DFT results

Q: What does r²SCAN+rVV10 on rev-vdW-DF2 geometries give for an ordered monolayer of the sulfonic acid C6H6O3S (R-SO3H → RSO3* + H*, R = phenyl, H* on a surface anion) on bare rutile TiO2(110) (3.49 molecules per nm², 2 per cell) (remark: this kind of calculation missed its lab check; sensitive to the slab's thickness; such changes were mostly too negative)?
A: The coating-induced work function change Δφ from the vacuum level shift under flat-band conditions is -1.30 eV.

Q: What does r²SCAN+rVV10 on rev-vdW-DF2 geometries give for an ordered monolayer of the phosphonic acid C4H11O3P (R-PO(OH)2 → RPO3* + H2, R = butyl) on clean platinum (111) surface (4.28 molecules per nm², 2 per cell) (remark: this kind of calculation missed its lab check; such changes were mostly too negative)?
A: The ΔWF upon coating is -1.49 eV.

Task: estimate the rev-vdW-DF2 result for an ordered monolayer of the carboxylic acid C12H25NO2 (R-COOH → RCOO* + ½ H2, R = 11-aminoundecyl) on clean gold (111) surface (4.58 molecules per nm², 1 per cell) (remark: this kind of calculation missed its lab check; such changes were mostly too negative; without the herringbone reconstruction).
Answer: ΔWF upon coating -0.88 eV

Q: What does BEEF-vdW on rev-vdW-DF2 geometries give for an ordered monolayer of the phosphonic acid C12H11O3P (R-PO(OH)2 → RPO3H* + ½ H2, R = biphenyl-4-yl) on bare Ir(111) (5.24 molecules per nm², 2 per cell) (remark: this kind of calculation missed its lab check; such changes were mostly too negative)?
A: The ΔWF upon coating is -3.10 eV.